Mg_In point defect close to the interface of amorphous HfO2 on amorphous In2O3, within non-crystalline In2O3, 3.0 Å from interface no. 1 | r2SCAN meta-GGA (remark: one site in one model; a metastable level in HSE06; the glass itself may hold the carrier; includes a wider rearrangement of the stack; the same calculation in HSE06 missed its lab check) | Fermi level above the amorphous In2O3 VBM at which charge states +1 and 0 have equal formation energy 1.02 eV